First-principles data

Calculations on ordered Na0.5Li0.5TaO3 (R3) (-3% equibiaxial strain in (10-10), other strain components zero) with HSE06@PBE yield a calculated minimum direct band gap of 5.364 eV.
With HSE03, we obtain for SrTiO3 (R3m) a calculated minimum direct band gap of 3.462 eV. As measured, SrTiO3 (cubic perovskite, Pm-3m) has a smallest direct gap of 3.75 eV (Γ-Γ).
With LDA, we obtain for SrAgSBr (P4/nmm) a calculated minimum direct band gap of 1.204 eV.
With r²SCAN, we obtain for Be3Cd2Zn2S7 (R3m) a calculated minimum direct band gap of 2.293 eV.
With HSE06@PBE, we obtain for calcite LuBO3 (R-3c) (+2% equibiaxial strain in (0001), other strain components zero) a calculated minimum direct band gap of 7.092 eV.
With HSE, we obtain for Sn3SiO8 (C2/m) a calculated minimum direct band gap of 2.820 eV.
With HSE06@PBE, we obtain for hexagonal Na3Sb (+2.4% equibiaxial strain in (11-20), other strain components zero) a calculated minimum direct band gap of 0.867 eV. Experiment gives Na3Sb (hexagonal, P63/mmc) a band gap of 1.1 eV (n-type photocathode).
Calculations on Na3GaF6 (Fm-3m) with HSE yield a calculated minimum direct band gap of 7.849 eV.
Calculations on YSc2InN4 (P2/m) with GGA-PBE yield a calculated minimum direct band gap of 0.808 eV.
Calculations on Ca2GaTaN4 (P4mm) (fixed Sr2GaTaN4 cell) with vdW-DF-C09 yield a calculated minimum direct band gap of 1.193 eV.
With HSE06@PBE, we obtain for SnGe3Si2N8 (Pm) (+3.6% biaxial strain in the (001) plane) a calculated minimum direct band gap of 3.441 eV.
With HSE, we obtain for ordered PbS0.6Se0.4 (R-3m) (+4.5% isotropic strain within the (0001) plane) a calculated minimum direct band gap of 0.788 eV.